crystal	case	functional	remark	shortest Ru–Ru bond length [Å]	longest Ru–Ru bond [Å]	length of the Ru–Ru bond to the adsorbate [Å]
Ru(0001)-(2×2) with 0.25 ML of O in hcp sites	surface Ru atom (bonded to 9 Ru, and to Ru of the adsorbate; 1.2 Å below the adsorbate-free surface's top heavy atom) beside reacted (benzene)(1,3-cyclohexadiene)ruthenium (split into C6H8Ru (on O and Ru) and C6H6 (with no bond to the surface)), coverage 0.99 per nm²	r2SCAN+rVV10	other products may be lower	2.56	2.73	2.54